Simulation summary

## Sc2Pd2Ge (C2/c, No. 15), substitutional Au impurity at the Pd site, 1/12 substitution
HSE06 results
substitution energy: 0.61 eV

## chalcopyrite AgAlSe2 (I-42d, No. 122), substitutional Ti impurity at the Al site, 1/10 substitution
PET-OMat-S+D3(BJ) (machine-learned potential) results
substitution energy: 0.30 eV

## NaCl-type InP, substitutional As impurity at the P site, 1/27 substitution
r2SCAN results
substitution energy: -0.08 eV

## TaWSSe3 (P3m1), Bi substituting for W (next to 6 Se), 1 in 6
optB88-vdW results
remark: doubtful: it includes the strain energy of another functional's geometry
substitution energy: 4.02 eV